Ca6Zn2O (calcium zinc oxide) in P2_1/c, monoclinic by r2SCAN+rVV10 -> formation energy per atom -0.8 eV per atom
Fe-langasite Sr3Fe3NbSi2O14 by HSE06 hybrid DFT -> formation energy per atom -2.7 eV per atom
V-W-Mo compound V4W3Mo4 in C2/m, monoclinic by r2SCAN meta-GGA -> formation energy per atom -0.1 eV per atom
Sr23LuSn4O32 (strontium lutetium tin oxide) in Cmmm, orthorhombic by r2SCANh -> formation energy per atom -2.8 eV per atom
hexagonal GdInO3 by r2SCANh -> formation energy per atom -2.8 eV per atom
CaPb3Te4 (calcium lead telluride) in Pm-3m, cubic by r2SCAN meta-GGA -> formation energy per atom -0.9 eV per atom
Rb6PdGe2 (rubidium palladium germanide) in R-3m, rhombohedral by r2SCAN meta-GGA -> formation energy per atom 0.0 eV per atom
Mg4HfN4 (magnesium hafnium nitride) in Cmcm, orthorhombic by r2SCAN meta-GGA -> formation energy per atom -1.1 eV per atom
Zr4PSe5 in C2/m, monoclinic by r2SCAN+rVV10 -> formation energy per atom -1.6 eV per atom
As2TeSe2 in C2/m, monoclinic by r2SCAN meta-GGA -> formation energy per atom -0.1 eV per atom
AgMg2AlSe4 (silver magnesium aluminum selenide) in Pmn2_1, orthorhombic by r2SCAN meta-GGA -> formation energy per atom -1.1 eV per atom
Mn2Ni5Si in Pbam by r2SCAN meta-GGA -> formation energy per atom -0.3 eV per atom
FeSiB in C2/m by r2SCAN meta-GGA -> formation energy per atom -0.2 eV per atom
Ba5Cd2Sb4O2 in C2/m by r2SCAN+rVV10 -> formation energy per atom -1.6 eV per atom
Ba4Sb2O9 in P6_3/m, hexagonal by r2SCAN meta-GGA -> formation energy per atom -2.5 eV per atom
Mg2AuAlS4 in I-42m by HSE06 hybrid DFT -> formation energy per atom -1.2 eV per atom
Rb4Ca3F10 (rubidium calcium fluoride) in I4/mmm, tetragonal by r2SCAN meta-GGA -> formation energy per atom -3.6 eV per atom
WAl31Bi16P16 (tungsten aluminum bismuth phosphide) in C2, monoclinic by r2SCAN+rVV10 -> formation energy per atom -0.2 eV per atom
Mn6FeZnN2 (manganese iron zinc nitride) in P4/mmm, tetragonal by r2SCAN meta-GGA -> formation energy per atom -0.3 eV per atom
Hg2GeTe4 in I-42m, tetragonal by r2SCAN+rVV10 -> formation energy per atom -0.1 eV per atom
TiNbAlC (titanium niobium aluminum carbide) in P-3m1, trigonal by r2SCAN meta-GGA -> formation energy per atom -0.7 eV per atom
RaZn2O3 (radium zinc oxide) in Immm, orthorhombic by r2SCAN meta-GGA -> formation energy per atom -2.0 eV per atom
Sc2Rh3Sn in P-3m1 by r2SCAN+rVV10 -> formation energy per atom -1.0 eV per atom
LiSmO2 (lithium samarium oxide) in P2_1/c, monoclinic by r2SCAN meta-GGA -> formation energy per atom -3.1 eV per atom